AgCsCl₂ [P4/mmm, no. 123]; DFT-PBEsol; CsCl–AgCl mixing energy (Fm3̄m endmembers as reference) 283.2 meV atom⁻¹
B₃Al₄NAs₆ [Cm, no. 8], indium-on-boron substitution (InB) (site 1 of 3), 1 in 9; DFT (LDA) (remark: doubtful: it includes the strain energy of another functional's geometry); substitution energy E_sub -0.75 eV
MoW₂ (001) [Fmmm, no. 69], 20.2 Å film; DFT-PBEsol (remark: doubtful: it includes the strain energy of another functional's geometry); surface energy γ 3.48 J m-2
Si₃GeSn₂ [Imm2, no. 44]; DFT-r2SCAN (remark: doubtful: it includes the strain energy of another functional's geometry); formation energy 0.14 eV atom⁻¹